Relaxed structures from a DFT study of the aqueous equilibrium [Pd(C2H4NO2)(H2O)2]⁺ + C2H4NO2⁻ ⇌ [Pd(C2H4NO2)2] + 2 H2O; ligand, in any protonation state: glycinate

They can include metastable forms and fragments. Learned potentials proposed many of the starting structures.

A dissolved species (4 C, 8 H, 2 N, 4 O and 1 Pd atoms, singlet), relaxed in B3LYP-D4 in a continuum of water:
19
pbc="F F F"
Pd -0.314 -0.168 0.173
N 0.628 -0.623 -1.579
C 0.268 -2.004 -1.986
C -1.064 -2.433 -1.381
O -1.483 -1.742 -0.368
O -1.666 -3.415 -1.825
H 0.313 0.05 -2.285
H 1.645 -0.52 -1.514
H 1.032 -2.696 -1.6
H 0.241 -2.101 -3.08
N 0.839 1.406 0.771
C 0.1 2.2 1.784
C -0.954 1.357 2.491
O -1.301 0.256 1.9
O -1.463 1.746 3.546
H 1.127 1.999 -0.012
H 1.7 1.024 1.176
H 0.786 2.648 2.516
H -0.433 3.016 1.272

A dissolved species (4 C, 10 H, 2 N, 5 O and 1 Pd atoms, singlet), relaxed in B3LYP-D4 in a continuum of water:
22
pbc="F F F"
Pd -0.704 -0.419 -0.102
N 0.869 -1.566 -0.677
C 0.744 -1.878 -2.124
C -0.706 -1.796 -2.587
O -1.051 -2.295 -3.661
O -1.521 -1.144 -1.815
H 0.847 -2.429 -0.123
H 1.768 -1.117 -0.482
H 1.165 -2.866 -2.352
H 1.306 -1.124 -2.696
N 0.193 0.254 1.616
C 0.982 1.502 1.515
C 0.155 2.783 1.352
O -1.113 2.714 1.386
O 0.811 3.84 1.227
H -0.529 0.365 2.337
H 0.809 -0.49 1.958
H 1.682 1.416 0.673
H 1.582 1.624 2.433
O -2.365 0.754 0.336
H -1.964 1.559 0.82
H -2.959 0.314 0.966

A dissolved species (4 C, 8 H, 2 N, 4 O and 1 Pd atoms, singlet), relaxed in B3LYP-D4 in a continuum of water:
19
pbc="F F F"
Pd 0.001 0.001 0
N -1.057 1.163 -1.325
C -2.089 1.926 -0.584
C -1.724 2.076 0.888
O -0.813 1.269 1.344
O -2.303 2.9 1.6
H -0.395 1.802 -1.776
H -1.481 0.608 -2.073
H -3.037 1.368 -0.62
H -2.259 2.914 -1.034
N 1.057 -1.163 1.325
C 2.088 -1.927 0.585
C 1.724 -2.076 -0.888
O 0.815 -1.267 -1.345
O 2.302 -2.901 -1.599
H 0.394 -1.801 1.776
H 1.481 -0.608 2.073
H 2.257 -2.915 1.034
H 3.037 -1.37 0.621

A dissolved species (4 C, 10 H, 2 N, 5 O and 1 Pd atoms, singlet), relaxed in B3LYP-D4 in a continuum of water:
22
pbc="F F F"
Pd 0.127 0.012 0.486
N 1.505 -0.059 -1.052
C 1.005 -0.413 -2.398
C 0.647 -1.891 -2.592
O 0.825 -2.706 -1.631
O 0.221 -2.205 -3.724
H 1.915 0.878 -1.098
H 2.275 -0.687 -0.795
H 0.122 0.2 -2.625
H 1.776 -0.17 -3.148
N -1.27 0.268 1.97
C -1.366 1.712 2.29
C -0.877 2.576 1.134
O -0.153 1.981 0.229
O -1.128 3.781 1.094
H -1.052 -0.276 2.81
H -2.167 -0.083 1.62
H -2.392 1.995 2.563
H -0.713 1.931 3.148
O 0.439 -2.008 0.775
H -0.347 -2.466 1.116
H 0.609 -2.371 -0.171

A dissolved species with 12 outer waters (4 C, 32 H, 2 N, 16 O and 1 Pd atoms, singlet), relaxed in B3LYP-D4 in a continuum of water:
55
pbc="F F F"
Pd 0.854 0.167 -0.12
N -0.547 1.042 -1.329
C -1.109 2.225 -0.65
C -0.991 2.101 0.857
O -0.134 1.227 1.297
O -1.656 2.813 1.62
H -0.151 1.295 -2.251
H -1.286 0.335 -1.495
H -2.16 2.395 -0.928
H -0.538 3.122 -0.937
N 2.244 -0.736 1.1
C 3.312 -1.345 0.279
C 2.881 -1.525 -1.167
O 1.804 -0.904 -1.54
O 3.554 -2.208 -1.947
H 1.751 -1.457 1.659
H 2.636 -0.068 1.768
H 3.63 -2.315 0.688
H 4.192 -0.683 0.266
O 0.678 1.637 -3.906
H 0.182 2.251 -4.466
H 0.702 0.791 -4.415
O -2.457 -1.115 -1.844
H -1.701 -1.582 -2.271
H -2.573 -1.551 -0.968
O -2.847 -2.278 0.653
H -2.532 -3.194 0.682
H -2.344 -1.813 1.368
O -1.307 2.425 4.378
H -0.401 2.047 4.374
H -1.47 2.604 3.424
O -0.202 -2.249 -2.994
H 0.504 -1.869 -2.431
H -0.029 -1.825 -3.862
O -1.425 -0.977 2.593
H -1.012 -0.18 2.207
H -1.906 -0.656 3.396
O 3.216 -1.909 -4.666
H 3.966 -1.358 -4.937
H 3.311 -2.007 -3.686
O -3.439 4.721 0.649
H -2.896 5.411 0.239
H -2.79 4.053 0.966
O -2.72 0.114 4.737
H -2.475 -0.261 5.596
H -2.243 0.984 4.688
O 0.722 -2.669 2.662
H -0.078 -2.094 2.745
H 1.048 -2.781 3.567
O 0.788 -0.816 -5.169
H 1.701 -1.193 -5.058
H 0.578 -0.895 -6.111
O 1.191 1.229 3.769
H 0.773 1.223 2.882
H 1.199 0.297 4.037
